DFT results

[r²SCAN] Tl₂CsH₃F₆ [C2/m]: alloy formation enthalpy from the R3̄m parent compounds CsHF₂ and TlHF₂ = -0.427 meV atom⁻¹
[r²SCAN] TlCs₂H₃F₆ [C2/m]: alloy formation enthalpy from the R3̄m parent compounds CsHF₂ and TlHF₂ = -0.142 meV atom⁻¹